Compound  System  Theory  Remark  Result
Q³ α-cristobalite SiO2(101) surface (4.9 SiOH nm⁻²)  band of the Si-O stretch of OH bonded to Si (mixed with the motion of the slab's own bonds; 5 modes per cell) at the reacting site after the step O-SiMe3* + Si2Cl6 → O-Si(SiCl3)Cl2* + SiMe3Cl (earlier: SiMe3(NMe2) binds at O-H and loses NMe2 as HNMe2; SiCl3 = trichlorosilyl), cell covering 1.6 square nanometres  r2SCAN+rVV10  the product may have lower forms  mean internuclear distance r of the bonds taking part in the stretch 1.622 Å; longitudinal Cartesian force constant between the bonded atoms 27.7 eV/Å²; contrib. of named motion to band 71 %
amorphous InGaZnO4 surface with 6.9 OH groups per nm²  band of the O-H stretch of weakly hydrogen-bonded OH bonded to two Zn (the lower in wavenumber of 2 such; one mode per cell) at the reacting site before the step O-MoO2Cl* + H2O → O-MoO2(OH)* + HCl (earlier: MoO2Cl2 binds at O-H and loses Cl as HCl), cell covering 1.2 square nanometres  PBEsol  one small patch, and a learned potential made the glass  mean internuclear distance r of the bonds taking part in the stretch 1.002 Å
GaAs(110) slab with a single H adsorbed on every top-layer As and a single OH on every top-layer Ga  band of the O-H stretch of hydrogen-bonded OH bonded to Ga (one mode per cell) at the reacting site after the step O-H* + MoO2Cl2 → O-MoO2Cl* + HCl, cell covering 1.4 square nanometres  PBEsol  the product may have lower forms  mean internuclear distance r of the bonds taking part in the stretch 0.986 Å
clean Ru(0001)  band of the symmetric Ru-F stretch of F bonded to three Ru (one mode per cell) at the reacting site before the step WF5* → WF4* + F* (earlier: WF6 dissociates at its bond to F), cell covering 1.0 square nanometres  rev-vdW-DF2  -  mean internuclear distance r of the bonds taking part in the stretch 2.255 Å
clean W(110)  band of the C-H stretch of CH bonded to two C and two W (mixed with the C-H stretch of CH bonded to two C and W; 2 modes per cell) at the reacting site after the step RuCp2 → Ru(C5H5)* + C5H5*, cell covering 1.1 square nanometres  rev-vdW-DF2  the product may have lower forms  mean internuclear distance r of the bonds taking part in the stretch 1.092 Å
clean Mo(110)  band of the antisymmetric C-H stretch of CH2 bonded to C and three Mo (one mode per cell) at the reacting site before the step Et* → CH2=CH2* + H* (earlier: Et is adsorbed alone), cell covering 1.1 square nanometres  PBEsol  -  mean internuclear distance r of the bonds taking part in the stretch 1.145 Å
hydroxylated wurtzite ZnO(0001), with 5.6 bridging OH per nm²  band of the O-H stretch of weakly hydrogen-bonded OH bonded to three Zn (one mode per cell) at the reacting site after the step O-H* + SiMe3(NMe2) → O-SiMe3* + HNMe2, 1.1 nm² cell  r2SCAN+rVV10  the slab has an unscreened polarization field; the product may have lower forms  mean internuclear distance r of the bonds taking part in the stretch 0.961 Å; longitudinal Cartesian force constant between the bonded atoms 50.0 eV/Å²; d(H···C) 2.54 Å
Si(100)-(2×1), with one H on each dimer atom  band of the N-C stretch of CH2 bonded to C and N (mixed with the C-C stretch of CH3 bonded to C; the lower in wavenumber of 2 such; one mode per cell) at the reacting site after the step Si-H* + Hf(NEtMe)4 → Si-Hf(NEtMe)3* + HNEtMe, 1.2 nm² cell  PBEsol  the product may have lower forms  mean internuclear distance r of the bonds taking part in the stretch 1.452 Å
clean Ta(110)  band of the C-H stretch of CH bonded to two C and two Ta (4 modes per cell) at the reacting site after the step RuCp2 → Ru(C5H5)* + C5H5*, cell covering 1.2 square nanometres  PBEsol  the product may have lower forms  mean internuclear distance r of the bonds taking part in the stretch 1.103 Å
InAs(110), clean surface  band of the antisymmetric C-H stretch of CH3 bonded to N (2 modes per cell) at the reacting site after the step SiMe3(NMe2) → SiMe3* + NMe2*, cell covering 1.6 square nanometres  rev-vdW-DF2  the product may have lower forms  mean internuclear distance r of the bonds taking part in the stretch 1.105 Å
HfO2(001) (monoclinic, hydroxylated, 7.6 bridging OH/nm²)  band of the O-H stretch of hydrogen-bonded OH bonded to two Hf (3 modes per cell) at the reacting site before the step O-H* + MoO2Cl2 → O-MoO2Cl* + HCl, cell covering 1.1 square nanometres  r2SCAN+rVV10  -  mean internuclear distance r of the bonds taking part in the stretch 0.981 Å; longitudinal Cartesian force constant between the bonded atoms 40.7 eV/Å²; d(H···O) 1.96 Å
Si0.5Ge0.5(100), with OH on each dimer's Si and H on its Ge, on alternate sides of the row  band of the symmetric C-H stretch of CH3 bonded to N (6 modes per cell) at the reacting site after the step O-H* + Hf(NMe2)4 → O-Hf(NMe2)3* + HNMe2, cell covering 1.2 square nanometres  r2SCAN+rVV10  one random arrangement of the alloy; the product may have lower forms  mean internuclear distance r of the bonds taking part in the stretch 1.102 Å; longitudinal Cartesian force constant between the bonded atoms 27.1 eV/Å²
β-Si3N4(0001) with NH2 and NH coverages of 6.0 and 6.0 nm⁻²  band of the Si-N stretch of NH2 bonded to Si (mixed with the motion of the slab's own bonds; 7 modes per cell) at the reacting site before the step N-H* + MoF6 → N-MoF5* + HF, cell covering 1.5 square nanometres  rev-vdW-DF2  other bonds also changed, which the equation doesn't show  mean internuclear distance r of the bonds taking part in the stretch 1.741 Å
hydroxylated bixbyite Y2O3(111), with 3.1 bridging OH per nm²  band of the Y-O stretch of O bonded to Mo and Y (mixed with the Mo-Cl stretch of Cl bonded to Mo; one mode per cell) at the reacting site after the step O-H* + MoO2Cl2 → O-MoO2Cl* + HCl, 1.9 nm² cell  rev-vdW-DF2  the product may have lower forms  mean internuclear distance r of the bonds taking part in the stretch 2.427 Å
4H-SiC(0001) slab with one OH adsorbed on every first-layer Si atom  band of the O-H stretch of hydrogen-bonded OH bonded to Si (the highest in wavenumber of 3 such; 3 modes per cell) at the reacting site after the step O-H* + HfCl4 → O-HfCl3* + HCl, cell covering 1.0 square nanometres  r2SCAN+rVV10  an idealized termination; the product may have lower forms  mean internuclear distance r of the bonds taking part in the stretch 0.970 Å; longitudinal Cartesian force constant between the bonded atoms 45.8 eV/Å²; d(H···O) 2.15 Å
TiN(100), clean surface  band of the Ti-O stretch of O bonded to Mo and Ti (mixed with the Mo-O stretch of O bonded to Mo and Ti; the higher in wavenumber of 2 such; one mode per cell) at the reacting site after the step MoO2Cl2 → MoO2Cl* + Cl*, cell covering 1.2 square nanometres  r2SCAN+rVV10  the product may have lower forms  mean internuclear distance r of the bonds taking part in the stretch 1.920 Å; longitudinal Cartesian force constant between the bonded atoms 7.6 eV/Å²; contrib. of named motion to band 67 %
H-covered In0.5Ga0.5P(001)-2×2  band of the Zn-C stretch of CH3 bonded to Zn (one mode per cell) at the reacting site after the step Zn(CH3)2(g) + H* → ZnCH3* + CH4(g) (at a surface P atom; with one H on each dimer), 1.3 nm² cell  rev-vdW-DF2  the product may have lower forms  mean internuclear distance r of the bonds taking part in the stretch 1.929 Å
clean Rh(111)  band of the symmetric Rh-Ti stretch of Ti bonded to two Cl and four Rh (mixed with the symmetric Ti-Cl stretch of Cl bonded to Rh and Ti; one mode per cell) at the reacting site after the step TiCl3* → TiCl2* + Cl* (earlier: TiCl4 dissociates at its bond to Cl), cell covering 1.0 square nanometres  r2SCAN+rVV10  the product may have lower forms  mean internuclear distance r of the bonds taking part in the stretch 2.339 Å; longitudinal Cartesian force constant between the bonded atoms 5.7 eV/Å²; contrib. of named motion to band 45 %
bare Ni(111)  band of the Mo-Cl stretch of Cl bonded to Mo (one mode per cell) at the reacting site after the step MoO2Cl2 → MoO2Cl* + Cl*, 0.8 nm² cell  rev-vdW-DF2  the product may have lower forms  mean internuclear distance r of the bonds taking part in the stretch 2.274 Å
Ge(001)-(2×1) surface terminated with chlorine except at the reaction site  band of the symmetric Si-H stretch of SiH3 bonded to Ge (one mode per cell) at the reacting site after the step SiH4(g) → SiH3* + H* (at the two atoms of one dimer (bare Ge and bare Ge)), cell covering 2.6 square nanometres  r2SCAN+rVV10  the product may have lower forms  mean internuclear distance r of the bonds taking part in the stretch 1.480 Å; longitudinal Cartesian force constant between the bonded atoms 17.2 eV/Å²
MgO(100), clean surface  band of the symmetric N-C stretch of CH3 bonded to N (one mode per cell) at the reacting site after the step SiMe3(NMe2) → SiMe3* + NMe2*, cell covering 1.4 square nanometres  HSE06-D3(BJ)  the product may have lower forms  mean internuclear distance r of the bonds taking part in the stretch 1.431 Å
bare β-Ga2O3(010)  band of the antisymmetric Ga-N stretch of N bonded to two C and two Ga (mixed with the skeletal bend at N bonded to two C and two Ga; skeletal bend at Ga bonded to N and three O; one mode per cell) at the reacting site after the step SiMe3(NMe2) → SiMe3* + NMe2*, 1.4 nm² cell  rev-vdW-DF2  the product may have lower forms  mean internuclear distance r of the bonds taking part in the stretch 2.036 Å
clean Ir(111)  band of the antisymmetric C-H stretch of CH2 bonded to C and Zn (mixed with the antisymmetric C-H stretch of CH3 bonded to C; one mode per cell) at the reacting site after the step ZnEt2 → ZnEt* + Et*, cell covering 1.0 square nanometres  PBEsol  the product may have lower forms  mean internuclear distance r of the bonds taking part in the stretch 1.105 Å
anatase (001) surface of TiO2, hydroxylated with 4.7 terminal OH per nm²  band of the O-H stretch of hydrogen-bonded OH bonded to Ti (the lower in wavenumber of 2 such; 2 modes per cell), cell covering 1.3 square nanometres  r2SCAN+rVV10  the real surface's full reconstruction is left out  mean internuclear distance r of the bonds taking part in the stretch 1.002 Å; longitudinal Cartesian force constant between the bonded atoms 30.7 eV/Å²; d(H···O) 1.57 Å
zinc-blende ZnS(110) slab bearing two intact H2S, one SH and one H for every three surface Zn atoms  band of the antisymmetric Hf-Cl stretch of Cl bonded to Hf (one mode per cell) at the reacting site after the step S-H* + HfCl4 → S-HfCl3* + HCl, cell covering 1.2 square nanometres  PBEsol  the product may have lower forms  mean internuclear distance r of the bonds taking part in the stretch 2.343 Å
hydroxylated α-Al2O3(0001) with a bridging OH density of 15.3 nm⁻²  band of the O-H stretch of weakly hydrogen-bonded OH bonded to two Al (the 3rd highest in wavenumber of 3 such; one mode per cell) at the reacting site after the step Ru(dmbd)(CO)3 → Ru(dmbd)(CO)2* + CO (dmbd = 2,3-dimethylbutadiene), cell covering 1.4 square nanometres  rev-vdW-DF2  the product may have lower forms  mean internuclear distance r of the bonds taking part in the stretch 0.975 Å